DFT results

Calculations on a nanosheet of GaIn₅Se₆ with optB86b-vdW (remark: doubtful) yield an ionization potential of 5.97 eV.

Calculations on a nanosheet of GaInTe₂ with HSE03 (remark: doubtful) yield an ionization potential of 5.74 eV.